Simulation summary

| Crystal | Functional | Remark | Formation energy with PH3(g) and H2(g) as reference states [eV] |
|---|---|---|---|
| P2 adsorbed on Si-terminated C54-TiSi2(111) | RPBE//rev-vdW-DF2 | the same calculation in rev-vdW-DF2 missed its lab check; some starts fell apart, so it may be short-lived | -0.72 |